DFT results

ScGe2SbS5 (P3m1) | optB88-vdW | harmonic average of the effective mass of holes over crystal directions 0.957 m_0
AgF (Pm-3m) | r2SCAN+rVV10 | calculated bandgap energy 0.00 eV [experiment: AgF (Fm-3m): band gap 2.8 eV]
CrNaS2 (P-3m1), (11-20) surface plane, 5.3 Å slab | DFT (LDA) | vacuum work function 4.05 eV
LiMnPO4 (I-4) | DFT-PBEsol | largest single-site spin moment (m_max) 3.954 μB [experiment: LiMnPO4 (olivine, Pnma): ordered moment 5.2 μB (for Mn, neutron diffraction)]